Computed values

(10-10)-oriented ThSi3N surface (P-3m1) by r²SCAN → E_surf 1.3 J/m^2
Tl7Sc9O24 (P-1), (111) surface by r²SCAN → E_surf 0.8 J/m^2
(001)-oriented Sc3ZrN4 surface (I4/mmm) by r²SCAN → E_surf 1.5 J/m^2
Cd2V2O7 (cadmium pyrovanadate) (I4_1md), (100)-oriented surface by r2SCAN+U → E_surf 0.9 J/m^2